KFe2S3 (Cmcm), at 300 K by r²SCAN → median mean free path of heat-carrying phonons 5.7 nm, median vg of heat-carrying phonons 2.3 km s⁻¹, median phonon scattering time for heat-carrying modes 2.2 ps
HgCdTeS (R3m) by r²SCAN + SOC (remark: The undoped crystal's own electrons and holes change the coefficient by 10 μV/K or more up to 10¹⁹ per cm³ at 300 K, up to 10¹⁹ at 600 K and up to 10²⁰ at 900 K, and the second set's often at heavier doping and lower temperature too. Those values, of which some even have their sign reversed, hang on the gap, and on giving electrons and holes the same relaxation time. r2SCAN can close a real gap. HSE06 gives these bands a gap of 0.04 eV) → intrinsic Saa(300 K) 30 μV K⁻¹, intrinsic Saa(600 K) 22 μV K⁻¹, intrinsic Saa(900 K) 13 μV K⁻¹, intrinsic Scc(300 K) -59 μV K⁻¹, intrinsic Scc(600 K) -121 μV K⁻¹, intrinsic Scc(900 K) -145 μV K⁻¹